Calculated properties

We ran DD-PBE0 on HSE06 geometries on the In(Ga)–Mn(Ga) complex in GaN (gallium nitride) (charge +1, spin 3/2, about C1 symmetry, nucleus: Ga with 4 N at 1.93 to 1.97 Å, 3.21 Å from the atom with the most spin) (remark: the isotropic part lacks core polarization) and found that its gallium-69 contact hyperfine constant is 24.8 MHz and its dipolar hyperfine coupling T(⁶⁹Ga) (A∥ = A_iso + 2T) is 1.87 MHz. We ran HSE06 on the Be(Ga)–Li(Ga) complex in monoclinic gallium oxide (charge 0, spin 1/2, on the Ga site with 4 O at a mean 1.84 Å and the Ga site with 4 O at a mean 1.84 Å, about C1 symmetry, nucleus: Ga with 6 O at 1.94 to 2.08 Å, 1.96 Å from the atom with the most spin) (remark: the isotropic part lacks core polarization) and found that its gallium-69 contact hyperfine constant is -59.8 MHz and its dipolar hyperfine coupling T(⁶⁹Ga) (A∥ = A_iso + 2T) is 0.51 MHz.